Calculations on OsNbLiGe (space group F$\bar{4}$3m, No. 216) with N12 yield a conduction-band effective mass of 0.35 m0.
With MACE-MPA-0 (machine-learned potential), we obtain for BaPtSn2 (space group R-3m) a lowest zone-center optical phonon frequency (negative if imaginary) of 51.75 cm-1.
With r2SCAN, we obtain for InAuY$_2$ (space group P4/mmm, No. 123) a ρλ product along [001] of 13.29 10⁻¹⁶ Ω m².
Calculations on GaZn$_2$La$_3$ (space group P4/mmm, No. 123) with r2SCAN (remark: without LO-TO splitting) yield a top zone-centre optical mode of 117 cm-1.
Calculations on TaGe (space group Cmcm) with MACE-MPA-0 (machine-learned potential) (remark: doubtful: it relaxed to a cell whose proportions differ from the given one's by over 8%) yield a formation energy per atom of -0.10 eV/atom.
With PBEsol, we obtain for AuBa$_2$P (space group Fm$\bar{3}$m, No. 225) a volume of 29.1 Å³/atom.
With r2SCAN, we obtain for Ga$_2$Sr$_3$S$_6$ (space group I4/mmm, No. 139) an average DOS within approximately ±0.4 eV of the Fermi level of 0.134 states/eV per atom.
Calculations on Al$_2$GaAsP$_2$ (space group Cm, No. 8) with r2SCAN yield a harmonic mean of the directional hole effective masses of 0.315 m0.
Calculations on CdI2-type hafnium diselenide with r2SCAN+D3(BJ) yield a theoretical density of 7.424 g/cm^3, a mean NN distance of 2.662 Å, an a-axis length of 3.744 Å, a unit-cell edge length c of 6.199 Å and an average distance between Se and its 3 nearest neighbours of 2.662 Å. In experiments on HfSe2 (P-3m1), the density is 7.46 g/cm³ and a = 3.748, c = 6.159 Å (octahedral coordination).
With r2SCAN, we obtain for Ra2SrHf2O7 (space group I4/mmm) a conduction-band effective mass of 0.80 m0.
With r2SCAN, we obtain for RhMg$_2$ (space group P$\bar{3}$m1, No. 164) a formation energy per atom of -0.37 eV/atom.
With PBE0, we obtain for Sn$_4$MgSe$_5$ (space group C2/m, No. 12) a theoretical E$_g$ of 0.82 eV.
With HSE06, we obtain for HgBiOTe (space group Cmme) (at 1.5 GPa) a theoretical E$_g$ of 0.00 eV.
Calculations on CaBa$_2$O$_3$ (space group Immm, No. 71) with DSH yield a theoretical E$_g$ of 4.73 eV.
Calculations on Nb$_2$SnSrO$_8$ (space group C2/m, No. 12) with HSE06 yield a volume of 16.6 Å³/atom.
Calculations on ordered Ga$_{0.75}$Al$_{0.25}$N (space group R3m, No. 160) (under uniaxial strain of +1.6% in the [11$\bar{2}$0] direction, other dimensions fixed) with r2SCAN yield a strain energy of 3.400 meV/atom and a uniaxial stress σ (positive in tension) of 6.034 GPa.
Calculations on spinel zinc gallate (space group Fd$\bar{3}$m, No. 227) (under uniaxial strain of +3% in the [110] direction, other dimensions fixed) with PBEsol yield a theoretical direct band gap of 2.375 eV.
Calculations on Sn$_2$Be$_2$PAs$_3$ (space group C2, No. 5) (biaxially strained by +3% in the (001) plane) with PET-OMAD-S (machine-learned potential) yield a volume of 22.1 Å³/atom.
With PBEsol, we obtain for Co4Sb3AsS4 (space group P1) a polycrystalline shear wave velocity of 3.663 km s⁻¹ and a θ$_D$ from elastic constants of 484.1 K.
Calculations on NiAs-type aluminum arsenide (space group P6$_3$/mmc, No. 194) with GFN1-xTB (tight binding) (remark: doubtful: it relaxed to a cell whose proportions differ from the given one's by over 8%) yield a lowest zone-center optical phonon frequency (negative if imaginary) of 116.9 cm-1.
With r2SCAN, we obtain for HfCdN$_2$ (space group P3m1, No. 156) a harmonic mean of the directional hole effective masses of 0.391 m0.
With r2SCAN+rVV10, we obtain for AgAuZr$_2$ (space group Cmmm, No. 65) a volume of 19.2 Å³/atom.
With PET-MAD-S 1.6 (machine-learned potential), we obtain for ordered Mg$_{0.5}$Zn$_{0.5}$Se (space group P3m1, No. 156) (at a pressure of 4.5 GPa) a volume of 22.8 Å³/atom.
With MACE-MPA-0 (machine-learned potential), we obtain for HgCdSeTe (space group Pm, No. 6) (uniaxially strained by -0.8% along [001]) a lowest zone-center optical phonon frequency (negative if imaginary) of 21.70 cm-1.
Calculations on Cu$_2$V$_2$C (space group R$\bar{3}$m, No. 166) with PET-OMat-S (machine-learned potential) yield a formation energy per atom of -0.18 eV/atom.
With r2SCAN, we obtain for OsYNaH$_6$ (space group F$\bar{4}$3m, No. 216) a formation energy per atom of -0.59 eV/atom.
With PET-MAD-S 1.6 (machine-learned potential), we obtain for wurtzite aluminum antimonide (space group P6$_3$mc, No. 186) a formation energy per atom of -0.26 eV/atom. When AlSb (sphalerite, F-43m) is measured, the formation enthalpy is -12.44 kcal/mol (298 K, extrapolated from 800 K with constant ΔCp, solid-electrolyte emf).
With optB88-vdW, we obtain for GaIn$_3$SbAs$_3$ (space group P3m1, No. 156) a theoretical E$_g$ of 0.00 eV.
Calculations on M'-type gadolinium tantalate ([010]–[100] shear strain: +1.5%) with PBEsol+U yield a highest spin magnetic moment among all atomic sites of 6.847 Bohr magnetons.
With r2SCAN, we obtain for TaNi3 (space group Fmmm) a bulk modulus B$_0$ of 242 GPa.
With HSE06, we obtain for germanium ditelluride (GeTe$_2$) (space group I4/mmm, No. 139) (remark: doubtful) an average DOS within approximately ±0.2 eV of the Fermi level of 0.307 states/eV per atom.
Calculations on SrLiP (space group P6$_3$/mmc, No. 194) (with the lattice vectors of LiSrAs) with HSE06 yield a mean NN distance of 2.823 Å and an average of the 3 shortest interatomic distances from the P site of 2.585 Å.